First-principles data

PBEsol predicts that orthorhombic ScHfNi$_{2}$ (Cmmm, #65) has a density of states within about 0.4 eV of the Fermi energy of 0.827 states/eV per atom and a maximum zone-centre phonon frequency ω$_{max}$ of the modelled cell of 239.0 cm^-1.